DFT results

Calculations on rhombohedral CIN (space group R3m) (at 2 GPa) with vdW-DF2 yield a volume of 23.7 Å³/atom.
Calculations on CoPt2Ni (space group P2/m) (+1.2% biaxial strain in the (001) plane) with r²SCAN (remark: without LO-TO splitting) yield a highest zone-center phonon of 240 cm-1.
Calculations on monoclinic K₄InI₃Br₂ (space group C2/m) (+3% uniaxial strain along [010], other dimensions held) with SevenNet-l3i5+D3(BJ) (machine-learned potential) yield an energy relative to the unstrained cell of 3.460 meV/atom and a uniaxial stress, positive in tension of 0.864 GPa.
Calculations on tetragonal Hf₃TiC₄ (space group I4/mmm) with BEEF-vdW yield a calculated band gap of 0.00 eV.
With GGA-PBEsol, we obtain for Hf2SSeTe2 (space group Imm2) a density of 7.317 g/cm³, a mean distance to the nearest neighbour of 2.637 Å, a lattice constant a of 3.654 Å, a lattice constant b of 12.05 Å, a lattice constant c of 7.457 Å and a mean distance from the Hf site to its 4 nearest neighbours of 2.640 Å.
With MACE-MPA-0 (machine-learned potential), we obtain for tetragonal MoVSi (space group P4/nmm) a volume of 13.4 Å³/atom.
With r²SCAN, we obtain for AuZn3 (space group Pm-3m) a density of states within about 0.2 eV of the Fermi level of 0.231 states/eV per atom and a mean Fermi velocity of 13.95 10⁵ m/s.
With MACE-MPA-0 (machine-learned potential), we obtain for tetragonal SiGe₉ (space group I4̄m2) a bulk modulus of 75 GPa.